{"compound": "the reaction NH2* + O* → NH* + OH* on Si-terminated NbSi2(10-12)", "method": "harmonic transition-state theory on r2SCAN+rVV10//rev-vdW-DF2", "remark": "the same calculation in rev-vdW-DF2 missed its lab check on barriers; the surface itself rearranges; the barrier may be too low, as DFT didn't follow the whole path", "log10 of the forward rate constant in s⁻¹ at 200 °C, per site at unit coverages": -0.3, "log10 of the forward rate constant in s⁻¹ at 300 °C, per site at unit coverages": 2.0, "log10 of the forward rate constant in s⁻¹ at 400 °C, per site at unit coverages": 3.6, "log10 of the site-normalized backward rate constant in s⁻¹ at unit coverages, 300 °C": 5.7}
{"compound": "surface reaction CH3CH2CH3_ads → CH3CH2CH2_ads + H_ads on NiSi(111), Ni/Si termination", "method": "harmonic transition-state theory on RPBE//rev-vdW-DF2", "remark": "the reactant is unbound in this method, so this means little", "log10(kf/s⁻¹) at 200 °C": -0.5, "log10(kf/s⁻¹) at 300 °C": 1.6, "log10(kf/s⁻¹) at 400 °C": 3.2}
{"compound": "C5H5* → cyclo[CCHCHCHCH]* + H* on Al/Ni-terminated NiAl(110)", "method": "harmonic transition-state theory on RPBE//rev-vdW-DF2", "remark": "the barrier may be too low, as DFT didn't follow the whole path", "log10(kf/s⁻¹) at 200 °C": 6.2, "log10(kf/s⁻¹) at 300 °C": 7.7, "log10(kf/s⁻¹) at 400 °C": 8.7, "log10 of the site-normalized backward rate constant in s⁻¹ at unit coverages, 300 °C": 9.4}
{"compound": "*CH3CH2C(O)CHCCHCHCH + *O → *CH3CHC(O)CHCCHCHCH + *OH on Ru(0001)", "method": "harmonic transition-state theory on RPBE//rev-vdW-DF2", "remark": "the barrier may be too low, as DFT didn't follow the whole path", "log10 of the forward rate constant in s⁻¹ at 200 °C, per site at unit coverages": 2.2, "log10 of the forward rate constant in s⁻¹ at 300 °C, per site at unit coverages": 4.1, "log10 of the forward rate constant in s⁻¹ at 400 °C, per site at unit coverages": 5.4, "log10 of the site-normalized backward rate constant in s⁻¹ at unit coverages, 300 °C": 7.3}